Simulation summary

Sr<sub>4</sub>Ti<sub>3</sub>O<sub>10</sub>:Pb (Ruddlesden-Popper structure, 2 Pb in place of Sr per 2 f.u.), most stable configuration found, fully relaxed (zero stress), space group P1, RP cell axes ordered a ≤ b, single domain, clamped, 0 K by DFT (PBEsol) (remark: the same calculation in r2SCAN+rVV10 missed its lab check; functionals disagree on whether it's polar; the cell is polar, so this may be a frozen ferroelectric's response) -> large-signal permittivity along a over ±1 MV/cm 171, induced dipole moment per unit volume along a at 1 MV/cm (stiffer bias polarity) 14.93 μC cm⁻², capacitive energy density at an a-axis electric field of 1 MV/cm with the stiffer polarity 5.59 J/cm³, polarization change ΔP along a under 1 MV/cm applied in the dielectrically softer sense 15.15 μC cm⁻², stored energy density at 1 MV/cm along a (softer field polarity) 5.59 J/cm³
rutile TiO2 with 1 Y for Ti and 1 interstitial Li in 16 formula units, lowest arrangement found, stress-free, space group P1, the ideal rutile cell's axes a ≤ b, single domain at 0 K and fixed strain by DFT (PBEsol) (remark: the same calculation in r2SCAN+rVV10 missed its lab check; the rutile cell can't hold a distortion that may lower it; undoped rutile TiO2 comes out much too soft) -> large-signal ε<sub>r</sub> (E ∥ c, ±1 MV/cm) 248, change in c-axis polarization on applying 1 MV/cm along c with the stiffer polarity 21.78 μC cm⁻², stored energy density at 1 MV/cm along c (stiffer field polarity) 10.31 J/cm³, field-induced polarisation along c at 1 MV/cm, softer sense 21.96 μC cm⁻², W<sub>st</sub> at 1 MV/cm (field along the softer of ±c) 10.66 J/cm³
perovskite SrZrO3 with 1 W for Zr and 1 Sr vacancy in 8 formula units, lowest arrangement found, stress-free, space group P1, pseudocubic axes a ≤ b ≤ c, single domain at 0 K and fixed strain by r2SCAN+rVV10 with PBEsol's Born charges and ε∞ (remark: not checked against measurements; the cell is polar, so this may be a frozen ferroelectric's response) -> large-signal permittivity along a over ±1 MV/cm 49.5, induced dipole moment per unit volume along a at 1 MV/cm (stiffer bias polarity) 3.92 μC cm⁻², capacitive energy density at an a-axis electric field of 1 MV/cm with the stiffer polarity 1.89 J/cm³, polarization change ΔP along a under 1 MV/cm applied in the dielectrically softer sense 4.68 μC cm⁻², stored energy density at 1 MV/cm along a (softer field polarity) 2.36 J/cm³
rock-salt CaO with 2 Be for Ca in 16 formula units, one quasi-random cell, stress-free, space group P-1, pseudocubic axes a ≤ b ≤ c, single domain at 0 K and fixed strain by DFT (PBEsol) (remark: not checked against measurements) -> large-signal ε<sub>r</sub> (E ∥ c, ±1 MV/cm) 13.9, ΔP<sub>c</sub> at 1 MV/cm 1.14 μC cm⁻², energy-storage density W at E = 1 MV/cm (E ∥ c) 0.57 J/cm³
rutile TiO2 with 1 Zn for Ti and 1 W for Ti in 16 formula units, lowest arrangement found, stress-free, space group Fmm2, the ideal rutile cell's axes a ≤ b, single domain at 0 K and fixed strain by DFT-LDA (remark: the same calculation in r2SCAN+rVV10 missed its lab check; undoped rutile TiO2 comes out much too soft) -> large-signal permittivity along b over ±1 MV/cm 161, induced dipole moment per unit volume along b in a 1 MV/cm field 14.18 μC cm⁻², stored energy density ∫E dP from 0 to 1 MV/cm along b 6.49 J/cm³
perovskite-phase SrZrO<sub>3</sub> with 1 scandium and 1 tantalum co-substituted for zirconium in every 8 formula units, lowest-energy configuration found, zero stress, SG P-1, pseudocubic a ≤ b ≤ c, single-domain, 0 K, strain held fixed by DFT (PBEsol) (remark: not checked against measurements) -> large-signal ε<sub>r</sub> (E ∥ c, ±1 MV/cm) 38.9, ΔP<sub>c</sub> at 1 MV/cm 3.36 μC cm⁻², energy-storage density W at E = 1 MV/cm (E ∥ c) 1.64 J/cm³
perovskite-phase BaTiO<sub>3</sub> with 1 magnesium and 2 niobium co-substituted for titanium in every 8 formula units, most stable arrangement identified, unstressed, Cm (No. 8), pseudo-cubic frame a ≤ b ≤ c, mechanically clamped monodomain at 0 K by DFT (PBEsol) (remark: the same calculation in r2SCAN+rVV10 missed its lab check; the cell is polar, so this may be a frozen ferroelectric's response) -> large-signal permittivity along a over ±1 MV/cm 99.3, induced dipole moment per unit volume along a at 1 MV/cm (stiffer bias polarity) 6.50 μC cm⁻², capacitive energy density at an a-axis electric field of 1 MV/cm with the stiffer polarity 2.86 J/cm³, polarization change ΔP along a under 1 MV/cm applied in the dielectrically softer sense 10.90 μC cm⁻², stored energy density at 1 MV/cm along a (softer field polarity) 4.97 J/cm³
Ruddlesden-Popper phase Ca<sub>4</sub>Hf<sub>3</sub>O<sub>10</sub>, (001) layer, +2% equibiaxial strain, P21/c monodomain, Ruddlesden-Popper aristotype axes a ≤ b, constant-strain conditions at 0 K by r2SCAN+rVV10 with PBEsol's Born charges and ε∞ (remark: not checked against measurements; the Ruddlesden-Popper cell can't hold tilts that may lower it) -> out-of-plane ε<sub>r</sub> between E = −1 and +1 MV/cm 19.2, through-thickness polarization induced by a 1 MV/cm field 1.61 μC cm⁻², volumetric energy storage density (ESD) at 1 MV/cm applied across the film thickness 0.80 J/cm³
perovskite SrHfO<sub>3</sub> with 1 Hf replaced by Zn and 2 Sr by La in a supercell of 8 formula units, 0 K clamped monodomain response, lowest-energy atomic arrangement found, zero-stress geometry in P1, axes a<sub>pc</sub> ≤ b<sub>pc</sub> ≤ c<sub>pc</sub> by r2SCAN+rVV10 with PBEsol's Born charges and ε∞ (remark: not checked against measurements) -> large-signal permittivity along a over ±1 MV/cm 27.4, induced dipole moment per unit volume along a at 1 MV/cm (stiffer bias polarity) 2.33 μC cm⁻², capacitive energy density at an a-axis electric field of 1 MV/cm with the stiffer polarity 1.16 J/cm³, polarization change ΔP along a under 1 MV/cm applied in the dielectrically softer sense 2.34 μC cm⁻², stored energy density at 1 MV/cm along a (softer field polarity) 1.17 J/cm³
SrTiO<sub>3</sub>–CaTiO<sub>3</sub> perovskite superlattice with (001) orientation, 3 and 1 cation planes in turn, stress-free, space group Pmc21, pseudocubic axes a ≤ b, single domain at 0 K and fixed strain by DFT-LDA (remark: the same calculation in r2SCAN+rVV10 missed its lab check; the cell is polar, so this may be a frozen ferroelectric's response; omits the quantum motion that keeps real SrTiO3 non-polar) -> relative permittivity perpendicular to the layers, evaluated between ±1 MV/cm 165, change in cross-plane polarization from 0 to 1 MV/cm 14.53 μC cm⁻², volumetric energy density on charging to 1 MV cm⁻¹ perpendicular to the layer planes 6.05 J/cm³
perovskite SrZrO<sub>3</sub> with 1 Sr replaced by Na and 1 O by F in a supercell of 8 formula units, most favorable arrangement found, cell and ions relaxed, space group Pm, pseudo-cubic axes with a ≤ b ≤ c, monodomain fixed-strain response at 0 K by DFT (PBEsol) (remark: not checked against measurements; the cell is polar, so this may be a frozen ferroelectric's response) -> large-signal permittivity along a over ±1 MV/cm 36.9, induced dipole moment per unit volume along a at 1 MV/cm (stiffer bias polarity) 3.18 μC cm⁻², capacitive energy density at an a-axis electric field of 1 MV/cm with the stiffer polarity 1.58 J/cm³
B1-MgO/B1-ZnO (111) superlattice, P-3m1 symmetry, 2/1 cation layers per period, zero-stress geometry, a ≤ b ≤ c in pseudocubic notation, single-domain state at constant strain and 0 K by DFT-LDA (remark: not checked against measurements; r2SCAN+rVV10 misses the rise in permittivity seen in real (Be,Mg)O films) -> relative permittivity perpendicular to the layers, evaluated between ±1 MV/cm 11.9, change in cross-plane polarization from 0 to 1 MV/cm 0.96 μC cm⁻², volumetric energy density on charging to 1 MV cm⁻¹ perpendicular to the layer planes 0.48 J/cm³
perovskite-phase BaZrO<sub>3</sub> with Cd occupying 1 of the Ba sites in 8 formula units, unstressed, Pm symmetry, axes ordered a ≤ b ≤ c (pseudocubic), single domain, 0 K, fixed strain by DFT (PBEsol) (remark: not checked against measurements; the cell is polar, so this may be a frozen ferroelectric's response) -> large-signal permittivity along a over ±1 MV/cm 43.7, induced polarization along the a axis at E = 1 MV/cm 3.78 μC cm⁻², energy storage density (ESD) for a field of 1 MV/cm parallel to a 1.88 J/cm³
rock-salt MgO with 2 Y for Mg and 1 Mg vacancy in 16 formula units, lowest arrangement found, stress-free, space group C2, pseudocubic axes a ≤ b ≤ c, single domain at 0 K and fixed strain by r2SCAN+rVV10 with PBEsol's Born charges and ε∞ (remark: not checked against measurements; r2SCAN+rVV10 misses the rise in permittivity seen in real (Be,Mg)O films) -> large-signal ε<sub>r</sub> (E ∥ c, ±1 MV/cm) 13.9, ΔP<sub>c</sub> at 1 MV/cm 1.14 μC cm⁻², energy-storage density W at E = 1 MV/cm (E ∥ c) 0.57 J/cm³
(Zn, Ta) co-doped rutile TiO<sub>2</sub> with 1 Zn and 2 Ta on Ti sites in 16 formula units, lowest-energy config. found, zero-stress cell, s.g. Cm, ideal-rutile axes a ≤ b, monodomain, const. strain, 0 K by r2SCAN+rVV10 with PBEsol's Born charges and ε∞ (remark: this method missed its lab check; the rutile cell can't hold a distortion that may lower it; functionals disagree on how polar it is; seems to include a switch that may be irreversible; the cell is polar, so this may be a frozen ferroelectric's response; undoped rutile TiO2 comes out much too soft) -> large-signal ε<sub>r</sub> (E ∥ c, ±1 MV/cm) 246, change in c-axis polarization on applying 1 MV/cm along c with the stiffer polarity 15.99 μC cm⁻², stored energy density at 1 MV/cm along c (stiffer field polarity) 6.83 J/cm³, field-induced polarisation along c at 1 MV/cm, softer sense 27.38 μC cm⁻², W<sub>st</sub> at 1 MV/cm (field along the softer of ±c) 8.97 J/cm³
defective BaZrO<sub>3</sub> in the perovskite structure with 1 O vacancy and 2 Zr-site Ga per 8 f.u., putative ground state (lowest found), stress-free, Amm2, pseudocubic a ≤ b ≤ c, single domain at 0 K, constant-strain (clamped) response by r2SCAN+rVV10 with PBEsol's Born charges and ε∞ (remark: not checked against measurements; its symmetry isn't settled) -> large-signal ε<sub>r</sub> (E ∥ c, ±1 MV/cm) 42.2, ΔP<sub>c</sub> at 1 MV/cm 3.65 μC cm⁻², energy-storage density W at E = 1 MV/cm (E ∥ c) 1.81 J/cm³
TiO<sub>2</sub> (anatase, 16 f.u.) with Ti partially replaced by 1 Nd and 1 Ta, energetically most favorable arrangement found, stress-free cell (P1), referred to ideal anatase axes with a ≤ b, mechanically clamped single-domain response at 0 K by r2SCAN+rVV10 with PBEsol's Born charges and ε∞ (remark: this method missed its lab check; functionals disagree on whether it's polar; seems to include a switch that may be irreversible; the cell is polar, so this may be a frozen ferroelectric's response) -> large-signal permittivity along b over ±1 MV/cm 78.7, induced polarisation along the b axis at 1 MV/cm, in the stiffer sense 4.55 μC cm⁻², stored energy density at 1 MV/cm along the b axis for the stiffer field polarity 2.26 J/cm³, b-axis polarisation at 1 MV/cm relative to zero field (softer sense) 9.22 μC cm⁻², W<sub>st</sub> (1 MV/cm, E ∥ b, softer sense) 2.56 J/cm³
rutile TiO<sub>2</sub> with 1 substitutional Zn_Ti and 1 interstitial Zn in 16 formula units, lowest-energy config. found, zero-stress cell, s.g. Cm, ideal-rutile axes a ≤ b, monodomain, const. strain, 0 K by r2SCAN+rVV10 with PBEsol's Born charges and ε∞ (remark: this method missed its lab check; the rutile cell can't hold a distortion that may lower it; undoped rutile TiO2 comes out much too soft) -> large-signal ε<sub>r</sub> (E ∥ c, ±1 MV/cm) 138, ΔP<sub>c</sub> at 1 MV/cm 12.12 μC cm⁻², energy-storage density W at E = 1 MV/cm (E ∥ c) 5.92 J/cm³
perovskite PbTiO3, (111) film at 0% biaxial strain, space group Cm, pseudocubic axes a ≤ b ≤ c, single domain at 0 K and fixed strain by DFT-LDA (remark: the same calculation in r2SCAN+rVV10 missed its lab check; the field probably drives it into or near another form; the cell is polar, so this may be a frozen ferroelectric's response) -> out-of-plane ε<sub>r</sub> between E = −1 and +1 MV/cm 280, through-thickness polarization induced by a 1 MV/cm field (polarity with the weaker response) 12.88 μC cm⁻², out-of-plane energy storage density at 1 MV/cm (stiffer polarity) 5.56 J/cm³
perovskite-phase SrZrO<sub>3</sub> with 1 aluminum and 1 niobium co-substituted for zirconium in every 8 formula units, lowest-energy configuration found, zero stress, SG P-1, pseudocubic a ≤ b ≤ c, single-domain, 0 K, strain held fixed by r2SCAN+rVV10 with PBEsol's Born charges and ε∞ (remark: not checked against measurements) -> large-signal permittivity along b over ±1 MV/cm 47.3, induced dipole moment per unit volume along b in a 1 MV/cm field 4.10 μC cm⁻², stored energy density ∫E dP from 0 to 1 MV/cm along b 2.04 J/cm³
TiO<sub>2</sub> (anatase, 16 f.u.) with Ti partially replaced by 3 V and 1 Li, energetically most favorable arrangement found, stress-free cell (P1), referred to ideal anatase axes with a ≤ b, mechanically clamped single-domain response at 0 K by DFT-LDA (remark: the same calculation in r2SCAN+rVV10 missed its lab check; the cell is polar, so this may be a frozen ferroelectric's response) -> large-signal permittivity along b over ±1 MV/cm 55.2, induced polarisation along the b axis at 1 MV/cm, in the stiffer sense 4.79 μC cm⁻², stored energy density at 1 MV/cm along the b axis for the stiffer field polarity 2.32 J/cm³, b-axis polarisation at 1 MV/cm relative to zero field (softer sense) 4.80 μC cm⁻², W<sub>st</sub> (1 MV/cm, E ∥ b, softer sense) 2.33 J/cm³
BaTiO<sub>3</sub>–CaTiO<sub>3</sub> perovskite superlattice with (110) orientation, 1 and 1 cation planes in turn, stress-free, space group Amm2, pseudocubic axes a ≤ b, single domain at 0 K and fixed strain by DFT-LDA (remark: the same calculation in r2SCAN+rVV10 missed its lab check; functionals give different forms of the perovskite cell; the cell is polar, so this may be a frozen ferroelectric's response) -> relative permittivity perpendicular to the layers, evaluated between ±1 MV/cm 36.7, polarization induced by 1 MV/cm normal to the layers, in the stiffer sense 3.10 μC cm⁻², W<sub>st</sub> at 1 MV/cm out of plane, in the stiffer sense 1.54 J/cm³, induced polarisation at 1 MV/cm normal to the layers, in the softer sense 3.23 μC cm⁻², dielectric energy density at 1 MV/cm normal to the layers, softer field direction 1.63 J/cm³
perovskite BaZrO<sub>3</sub> with 1 La and 1 K co-substituted on the Ba site in 8 formula units, lowest-energy configuration found, zero stress, SG P-4m2, pseudocubic a ≤ b ≤ c, single-domain, 0 K, strain held fixed by DFT (PBEsol) (remark: not checked against measurements) -> large-signal permittivity along b over ±1 MV/cm 54.0, induced dipole moment per unit volume along b in a 1 MV/cm field 4.69 μC cm⁻², stored energy density ∫E dP from 0 to 1 MV/cm along b 2.36 J/cm³
Ruddlesden-Popper phase Sr<sub>4</sub>Zr<sub>3</sub>O<sub>10</sub>, (001) layer, 0% equibiaxial strain, P21/c monodomain, Ruddlesden-Popper aristotype axes a ≤ b, constant-strain conditions at 0 K by DFT-LDA (remark: not checked against measurements; the Ruddlesden-Popper cell can't hold tilts that may lower it) -> out-of-plane ε<sub>r</sub> between E = −1 and +1 MV/cm 20.9, through-thickness polarization induced by a 1 MV/cm field 1.76 μC cm⁻², volumetric energy storage density (ESD) at 1 MV/cm applied across the film thickness 0.88 J/cm³